compound; system; method; remark; ¹⁷O C_Q [MHz]; quadrupolar asymmetry
amorphous-phase InGaZnO4; "O atom (bonded to 2 In, 1 Ga and 1 Zn; 2.47 Å from the defect) at an O vacancy holding one H (charge -1; as H on metal; the missing O was bonded to 2 In and 1 Ga; nearest metals Ga at 2.1 Å, Ga at 2.3 Å, In at 2.6 Å, In at 2.8 Å and In at 3.5 Å)"; r2SCAN; "such values missed their lab check; a learned potential made the glass; it may ionize in a larger cell; metals trap two of the electrons, and in HSE06 such forms are almost never as stable as charge +1"; 2.84; 0.13